{"formula": "HfVN2", "sg": "P-6m2", "case": "(11-20) face, 5.9 Å film", "xc": "PET-OMAD-S (machine-learned potential)", "E_surf [J m-2]": 2.3}
{"formula": "TaW3Se8", "sg": "Pmm2", "case": "point defect V_Se^{0} (site 3 of 4), 24-atom cell", "xc": "PBE+D3(BJ)", "remark": "doubtful", "DOS near E_F (about ±0.4 eV) [states/eV per atom]": 0.184}